Calculations on the (001) surface of ScFe4Si2 (space group P42/mnm) (3.7 Å film) with r2SCAN yield a magnetic moment per atom of 1.49 μB/atom.

Calculations on the (11-20) surface of Mg2Ag3In (space group P-3m1) (4.7 Å film) with HSE06 (remark: doubtful: it includes the strain energy of another functional's geometry) yield a γ<sub>surf</sub> of 0.75 J/m^2.

With r2SCAN+SOC, we obtain for the HfTi<sub>2</sub>Al<sub>2</sub> (100) surface (space group P4/mbm) (slab thickness = 7.4 Å) a theoretical band gap E<sub>g</sub> of 0.00 eV.

With MACE-MPA-0 (machine-learned potential), we obtain for HfAg<sub>7</sub>Au (space group Imm2) a G<sub>VRH</sub> of 26.58 GPa, a modulus of elasticity (Hill average) of 72.69 GPa, a maximum zone-centre phonon frequency ω<sub>max</sub> of the modelled cell of 139.7 cm⁻¹, a mixing energy relative to HfAu<sub>8</sub> and HfAg<sub>8</sub> in the I4/mmm structure of -15.52 meV/atom, an isotropic Poisson ratio (VRH) of 0.368 and a v<sub>L</sub> (polycrystal) of 3.334 km/s.

Calculations on the LaCr<sub>2</sub>P<sub>2</sub> (101) surface (space group I4/mmm) (slab thickness = 10.7 Å) with rev-vdW-DF2 (remark: doubtful: it includes the strain energy of another functional's geometry) yield a γ<sub>surf</sub> of 1.68 J/m^2.

With r2SCAN, we obtain for a chromium substitutional on aluminum (Cr<sub>Al</sub>) in AlB<sub>2</sub> (space group P6/mmm) (doped with 4.17% chromium) a N(E) within ~0.4 eV of E<sub>F</sub> of 0.134 states/eV per atom.

Calculations on a neutral nickel vacancy (V<sub>Ni</sub>) (site 2 of 3) in Mg<sub>2</sub>LaNi<sub>9</sub> (space group R-3m) (vs. pure elements, 36 atoms/cell) with HSE06 (remark: doubtful: it includes the strain energy of another functional's geometry) yield a formation energy E<sub>f</sub> of 0.33 eV.

Calculations on a copper substitutional on hafnium (Cu<sub>Hf</sub>) in Hf<sub>2</sub>Si (space group I4/mcm) (1/16 substitution) with r2SCAN yield a substitution energy of 2.82 eV.

Calculations on the (10-10) surface of KRhTe2 (space group P-3m1) (14.1 Å film) with HSE03+SOC yield a theoretical lowest direct bandgap of 0.932 eV.

Calculations on Sc<sub>3</sub>Pd<sub>2</sub>AlGa<sub>3</sub> (space group P-6) with MS-PBEl yield a N(E) within ~0.4 eV of E<sub>F</sub> of 0.381 states/eV per atom.

With r2SCAN, we obtain for Ca<sub>4</sub>GeS<sub>5</sub> (space group I4) a mean atomic volume of 22.9 Å³/atom.

With HISS, we obtain for ordered CdS<sub>0.5</sub>Se<sub>0.5</sub> (space group I-42d) a theoretical lowest direct bandgap of 2.156 eV.